First-principles data

Calculations on CsRb2VO4 [#121] with DFT (r2SCAN) yield a highest Γ-point phonon frequency without LO–TO splitting of 825 cm⁻¹, a frequency of the most intense IR-active mode of 784 cm⁻¹, a strength of the most intense infrared absorption line normalised to the summed strength of all lines of 55 %, a band strength A of the most intense infrared absorption of 1991 km/mol per formula unit and a volume-normalised total infrared band strength of 20.57 km/mol per Å³.
With r2SCAN+rVV10, we obtain for Pb2OF2 [Ibam] a highest Γ-point phonon frequency without LO–TO splitting of 506 cm⁻¹.